Calculations on migration of the Re_{Pt}–Vac_{Pt} pair in fcc platinum (path: the lowest for long-range travel) with RPBE (remark: the same calculation in PBEsol missed its lab check) yield a lowest principal value of the saddle's elastic dipole less the ground state's orientation average (positive if it expands the crystal) of 0.6 eV, a middle principal value of the saddle's elastic dipole less the ground state's orientation average (positive if it expands the crystal) of 6.4 eV and a highest principal value of the saddle's elastic dipole less the ground state's orientation average (positive if it expands the crystal) of 13.9 eV.
Calculations on Sb interstitial in a-W2C (starting positions at the largest voids, after relaxation, mean over sites) with r²SCAN (remark: this method missed its lab check; a learned potential made the glass; other atoms move most in some hops; an estimate, as the glass settled further at some sites; single hops understate the barrier to diffusion) yield a solution energy at the easiest hop's saddle (against bulk Sb) of 5.11 eV.
Calculations on initially bare Rh(111), after adsorbing 8.0 Br per nm² (0.75 nm² cell) with r2SCAN+rVV10 (remark: from a provisional projection; r2SCAN+rVV10's magnetism here may be an artefact) yield a mean Br-Rh ICOHP (added Br bonded to 2 Rh) of -1.97 eV and a mean Br-Rh bond order ICOBI (added Br bonded to 2 Rh) of 0.33.
Calculations on the reaction Hf* + Cl* + CF3COOH(g) → Hf(CF3COO)* + HCl(g) at a top Hf atom (originally bonded to 4 O and 3 Cl) on chlorinated monoclinic HfO2(-111), with 9.2 Cl per nm² (1.31 nm² cell) with ωB97M-V//r2SCAN+rVV10 (remark: not checked against measurements; includes the strain of a crowded layer; may include a rearrangement of the surface) yield a reaction energy of the ligand's uptake of -0.76 eV.